Computed values

1. inverse trirutile Cr2WO6 (P42/mnm): DFT-r2SCAN magnetisation μ0M in r2SCAN 0.00 T
2. CsCoFeO<sub>4</sub> (P312): DFT-r2SCAN magnetisation μ0M in r2SCAN 0.00 T
3. Cd<sub>2</sub>CrOsO<sub>6</sub> (R3): DFT-r2SCAN magnetisation μ0M in r2SCAN 0.00 T
4. MnP-type cobalt monophosphide: DFT-r2SCAN magnetisation μ0M in r2SCAN 0.15 T